formula & space group & system & method & remark & result \\
\hline
VMo₂S₄ & P-1 & Cr_V defect, 1/4 substitution & r²SCAN & doubtful: the cells may differ in a second way, such as a distortion that only some of them made, so their differences needn't come from the stated change & density of electronic states g(E) within roughly 0.4 eV on either side of the Fermi level 0.326 states/eV per atom \\
Ti₃In & Pm-3m & - & r²SCAN+SOC & - & density of electronic states g(E) within roughly 0.4 eV on either side of the Fermi level 1.230 states/eV per atom \\
BaAl₂Sn₂ & I4/mmm & - & r²SCAN & - & density of electronic states g(E) within roughly 0.4 eV on either side of the Fermi level 0.311 states/eV per atom \\
Nb₄Mo₅ & I4/mmm & - & r²SCAN & - & density of electronic states g(E) within roughly 0.4 eV on either side of the Fermi level 0.577 states/eV per atom \\
Pt₅Al & C2/m & Cu_Pt defect (site 2 of 3), 1/30 substitution & PBEsol & - & density of electronic states g(E) within roughly 0.4 eV on either side of the Fermi level 0.756 states/eV per atom \\
Ga₄N₂AsSb & P-4m2 & Te_Sb defect, 1/4 substitution & HSE06 & doubtful & density of electronic states g(E) within roughly 0.4 eV on either side of the Fermi level 0.137 states/eV per atom \\
SrCaInN & Cmcm & Pb_Ca defect, 1/8 substitution & r²SCAN+SOC & - & density of electronic states g(E) within roughly 0.4 eV on either side of the Fermi level 0.294 states/eV per atom \\
Ta₂RuCoNi₄ & Cmmm & - & PBEsol & - & density of electronic states g(E) within roughly 0.4 eV on either side of the Fermi level 0.656 states/eV per atom; G_Hill 126.4 GPa; Hill-averaged Young's modulus 326.3 GPa; highest zone-center phonon frequency of the computed cell 276.1 cm^-1; alloy formation enthalpy from the Cmmm parent compounds Ta₂RuCo₅ and Ta₂RuNi₅ -12.58 meV atom⁻¹; Poisson's ratio ν_H in the Hill approximation 0.290 \\
Ge₂BiInTe₅ & P3m1 & Sn_In defect, 1/4 substitution & HSE06 & - & density of electronic states g(E) within roughly 0.4 eV on either side of the Fermi level 0.187 states/eV per atom \\
Ti₃Mo₁₃ & Amm2 & vanadium replacing molybdenum (site 6 of 7), 1/26 substitution & vdW-DF3-opt2 & - & density of electronic states g(E) within roughly 0.4 eV on either side of the Fermi level 0.662 states/eV per atom \\
Ga4N3P & R3m & neutral P vacancy, 32-atom cell & rev-vdW-DF2 & - & density of electronic states g(E) within roughly 0.4 eV on either side of the Fermi level 0.137 states/eV per atom \\
Ca8Mg4Pd11AuAs16 & I-4m2 & - & HSE06 & - & density of electronic states g(E) within roughly 0.4 eV on either side of the Fermi level 0.303 states/eV per atom \\
Zr₅ZnSb₃ & P6₃/mcm & neutral V_Zr defect (8-fold site), 36-atom supercell & PBEsol & - & density of electronic states g(E) within roughly 0.4 eV on either side of the Fermi level 0.533 states/eV per atom \\
Nb₁₃W₃ & Amm2 & neutral V_Nb defect (site 2 of 7), 32-atom supercell & optPBE-vdW & - & density of electronic states g(E) within roughly 0.4 eV on either side of the Fermi level 1.133 states/eV per atom \\
Hf2Ge & I4/mcm & Nb substituting for Hf, 1 in 16 & r²SCAN & - & density of electronic states g(E) within roughly 0.4 eV on either side of the Fermi level 0.373 states/eV per atom \\
Ti₂W₂C₃ & R3m & - & r²SCAN & - & density of electronic states g(E) within roughly 0.4 eV on either side of the Fermi level 0.408 states/eV per atom \\
Au₂Zn₃Sn₂ & P6₃/mmc & - & PBEsol & - & density of electronic states g(E) within roughly 0.4 eV on either side of the Fermi level 0.325 states/eV per atom \\
Ni3InSnSe2 & R-3m & Te substituting for Se, 1 in 8 & PBEsol & - & density of electronic states g(E) within roughly 0.4 eV on either side of the Fermi level 0.526 states/eV per atom \\
Co2PdNi2 & R3m & Li substituting for Pd, 25% Li & PBEsol & - & density of electronic states g(E) within roughly 0.4 eV on either side of the Fermi level 1.138 states/eV per atom; spin polarization near the Fermi level -64.88 %; M_tot per cell 19.24 μ_B; maximum local spin moment 1.769 μ_B \\
NiSnTe4 & P2/m & neutral Te vacancy (next to 2 Ni), 24-atom cell & r²SCAN & - & density of electronic states g(E) within roughly 0.4 eV on either side of the Fermi level 0.476 states/eV per atom \\
Sc₄RuRh₂Sn & R-3m & Zn_Sn defect, 1/4 substitution & r²SCAN & - & density of electronic states g(E) within roughly 0.4 eV on either side of the Fermi level 0.478 states/eV per atom \\
Mg3NbCo8 & P3m1 & Cd substituting for Mg (next to 12 Co, 3 Mg and 1 Nb), 1 in 9 & r²SCAN & - & density of electronic states g(E) within roughly 0.4 eV on either side of the Fermi level 0.842 states/eV per atom; spin polarization near the Fermi level -48.96 %; M_tot per cell 37.03 μ_B; maximum local spin moment 1.863 μ_B \\
Ti₂Ni & Fd-3m & Ir_Ni defect, 1/8 substitution & r²SCAN & - & density of electronic states g(E) within roughly 0.4 eV on either side of the Fermi level 1.183 states/eV per atom \\
MgTi2O4 & Cmcm & - & PBEsol & doubtful: the average over energy may be far from the value at the Fermi level itself, and can even change the other way & density of electronic states g(E) within roughly 0.4 eV on either side of the Fermi level 0.409 states/eV per atom \\